DFT results

With transition-state theory on r2SCAN+rVV10 (no better than guessing on published processes), we obtain for the initial uptake of bis(ethylbenzene)molybdenum with no inhibitor on bare Mo(110) versus 4H-SiC(0001), with one H on each top Si atom (precursor at 10 Pa) (remark: this method missed its lab check on sticking probabilities; first steps on ideal surfaces, not a film's selectivity; this approach missed its lab check on selectivity; uptake on H-terminated SiC may be too low; uptake on Mo(110) may be too high) a lg of the Mo(110)/H-terminated SiC uptake rate ratio at 150 °C of 23.0, a lg of the Mo(110)/H-terminated SiC uptake rate ratio at 250 °C of 19.5 and a lg of the Mo(110)/H-terminated SiC uptake rate ratio at 350 °C of 17.1.